We ran DFT-HSE06 on C10H15N3O4 in Pc and found that its theoretical direct band gap is 2.83 eV and its theoretical band gap with SOC is 2.61 eV.
When BaCu3Si in P4/nmm is calculated with DFT-r2SCAN, the plasma frequency is 4.42 eV, the vF,rms is 5.77 ×10⁵ m/s, the product of resistivity and mean free path is 15.9 ×10⁻¹⁶ Ω m², the smallest intraband plasma frequency is 3.44 eV, the largest principal plasma frequency is 5.92 eV and the best-axis ρλ is 9.52 ×10⁻¹⁶ Ω m².
We ran DFT-r2SCAN on BaIr2Ge2 in I4/mmm and found that its average Ba Bader charge is 1.32 e, its average Ir Bader charge is -0.76 e and its average Ge Bader charge is 0.10 e.
When C6H6N4S2 in P2_1/c is calculated with r²SCAN+rVV10, the electron effective mass is 4.10 mₑ.
We ran DFT-r2SCAN on Ba3Ga5 in Cmcm and found that its ε2^inter(0.5 eV) is 27, its ε2^inter(0.75 eV) is 26, its ε2^inter(1 eV) is 21, its ε2^inter(1.25 eV) is 18, its ε2^inter(1.5 eV) is 18 and its ε2^inter(2 eV) is 16.
When Cs6NpO6 in R-3 is calculated with DFT-r2SCAN, the energy above hull (E_hull) is 0.0 meV/atom, the atomisation energy per atom is 4.03 eV per atom, the calculated density is 5.78 g/cm3 and the formation enthalpy with spin-orbit coupling is -2.093 eV per atom.
When ordered Mg2Ge0.5Si0.5 in P4/mmm is calculated with DFT-r2SCAN, the main component Vzz of the EFG tensor at Mg is 0.056 ×10²¹ V/m², the asymmetry parameter of the electric field gradient at Mg is 1, the Mg quadrupolar coupling magnitude is 0.267 MHz, the highest Mg NQR frequency is 0.071 MHz, the main component Vzz of the EFG tensor at Ge is 0.23 ×10²¹ V/m² and the asymmetry parameter of the electric field gradient at Ge is 0.00.
When MgAl6O10 in Cm is calculated with DFT-r2SCAN, the heat of formation is -3.25 eV per atom.